Computed values

1. W at the Σ7 (0001) twist GB in hcp Ru, 1 solute atom per 1.33 nm²: RPBE (remark: only its sign in r2SCAN was checked against measurements) change in ideal work of separation per segregant atom, Rice-Wang thermodynamic model, segregant remaining at its as-fractured site (negative if embrittling) 0.25 eV
2. Mo (bcc) sigma-5 (310)[001] symmetric tilt boundary containing Re, 1 solute atom per 0.78 nm²: DFT (PBEsol) (remark: only its sign in r2SCAN was checked against measurements) effect of solute on work of separation, per solute atom, Rice-Wang (positive = cohesion-enhancing, negative = embrittling), ground-state solute site on either fracture surface 0.16 eV
3. sigma-5 (210)[001] symmetric tilt grain boundary in fcc Cu with Se impurity, 1 solute atom per 0.86 nm²: RPBE (remark: only its sign in r2SCAN was checked against measurements) change in ideal work of separation per segregant atom, Rice-Wang thermodynamic model, segregant remaining at its as-fractured site (negative if embrittling) -1.42 eV